First-principles data

## SrHfP2 (strontium hafnium phosphide) in R3m, Te_P (6-fold site), 1 out of 14
OFR2 results
mean density of states in a window of roughly ±0.4 eV centred on EF: 0.204 states/eV per atom

## TaTiNb4Ge4 (tantalum titanium niobium germanide) in P4/m
r2SCAN+rVV10 results
mean density of states in a window of roughly ±0.4 eV centred on EF: 0.474 states/eV per atom

## La2Pt3InSi4 (lanthanum platinum indium silicide) in P-4m2, V_La^0, supercell of 30 atoms
DFT-PBEsol results
mean density of states in a window of roughly ±0.4 eV centred on EF: 0.353 states/eV per atom

## Ti-Cu compound Ti5Cu3 in Im-3m
WC results
remark: doubtful: the average over energy may be far from the value at the Fermi level itself, and can even change the other way
mean density of states in a window of roughly ±0.4 eV centred on EF: 1.545 states/eV per atom